HfZrSnO6 (P3m1), under an applied pressure of 10 GPa by r²SCAN+rVV10 → calculated E_g 3.4 eV
LaRu2Cd2B (P4/mmm), ε_biax = +4.5% in the (001) plane by PBE → calculated E_g 0.0 eV
TiSi2GeO8 (P-1), under an applied pressure of 4 GPa by r2SCAN → calculated E_g 2.2 eV
NbAg2 (P6422), at 4.5 GPa by optB88-vdW → calculated E_g 0.0 eV
W2Se3S (Cm), +2.4% biaxial strain in the (001) plane by HSE06@PBE → calculated E_g 1.1 eV
Be3ZnO4 (Amm2), +2.25% strain along [010], no Poisson relaxation by r2SCAN → calculated E_g 4.0 eV
BiGaO3 (C2/m), -0.8% [001] uniaxial strain by HSE06@PBE → calculated E_g 2.6 eV
ordered Sn0.125Si0.875C (P3m1) by HSE06@PBE → calculated E_g 1.7 eV